Calculations on phosphorus–vacancy pair in 1.9 µm thick silicon doped to 2 × 10¹⁴ cm⁻³ with VASP (PBE, one k-point) yield a first defect level above the valence band maximum of 0.628 eV, an energy of the last level below the conduction-band edge of 0.179 eV and a log10 of the current density in the dark of -11.7 A/cm².